{"formula": "angelellite (Fe4O3(AsO4)2)", "xc": "r2SCAN+U", "largest phonon frequency in the Brillouin zone [cm^-1]": 924, "maximum ω_LO(Γ) [cm^-1]": 920, "phonon band centre [cm^-1]": 394, "T_D derived from the average phonon frequency [K]": 756, "largest phonon band gap [cm^-1]": 115, "zero-point energy [meV per atom]": 73.3}
{"formula": "tetragonal BaGeAs2", "sg": "I-42d", "xc": "r2SCAN+rVV10", "largest phonon frequency in the Brillouin zone [cm^-1]": 285, "maximum ω_LO(Γ) [cm^-1]": 285, "phonon band centre [cm^-1]": 136, "T_D derived from the average phonon frequency [K]": 260, "largest phonon band gap [cm^-1]": 19, "zero-point energy [meV per atom]": 25.2}